Q: What does r2SCAN+rVV10 give for In(101)/MnAs(10-11), lattice match 2?
A: The work of interfacial separation is 1.42 J/m², the shortest interfacial contact distance is 2.73 Å and the Φ(In) − Φ(MnAs) is 0.526 eV.

Task: estimate the r2SCAN+rVV10 result for Pt(111)/Ti3AlC(100), lattice match 3.
Answer: work of interfacial separation 5.17 J/m², shortest interfacial contact distance 2.41 Å and Φ(Pt) − Φ(Ti3AlC) 2.01 eV

Task: estimate the r2SCAN result for 2H-CSi.
Answer: net magnetization 0.00 μ_B/atom

Q: What does r2SCAN+rVV10 give for RbHoSe2(0001)/hexagonal MoTe2(0001)?
A: The work of interfacial separation is 0.266 J/m², the shortest interfacial contact distance is 3.63 Å and the interfacial dipole is -2.63 eV.

Task: estimate the r2SCAN result for YZnGe in P63/mmc.
Answer: density ρ 6.24 g/cm³, decomposition energy ΔEd (compound minus competing phases) -68 meV per atom, atomization energy per atom 3.93 eV per atom and total DOS at the Fermi energy 0.18 per eV per atom

Task: estimate the r2SCAN+rVV10 result for IrO2(100)/CoGe2(201).
Answer: work of interfacial separation 2.86 J/m², shortest interfacial contact distance 1.81 Å and Φ(IrO2) − Φ(CoGe2) 1.38 eV

Task: estimate the r2SCAN+rVV10 result for I4/mmm OsAl2(001) on F-43m InSb(100), fit 2.
Answer: work of interfacial separation 1.47 J/m², shortest interfacial contact distance 2.72 Å and interfacial dipole -1.00 eV

Q: What does r2SCAN+rVV10 give for Pd3Sn(111)/Sb2Te3(0001)?
A: The shortest interfacial contact distance is 2.64 Å and the interfacial dipole is 0.338 eV.